{"compound": "RuGe2", "space_group": "I4/mcm, #140", "method": "HSE06", "DOS within ~0.4 eV of E_F [states/eV per atom]": 0.377, "Hill shear modulus [GPa]": 86.17, "Young's modulus E in the Hill approximation [GPa]": 222.9, "elastic tensor component C11 [GPa]": 307.7, "elastic tensor component C12 [GPa]": 125.6, "elastic tensor component C13 [GPa]": 106.0}
{"compound": "Mg3W2N6", "space_group": "I4/mmm, #139", "method": "vdW-DF-cx", "DOS within ~0.4 eV of E_F [states/eV per atom]": 0.079}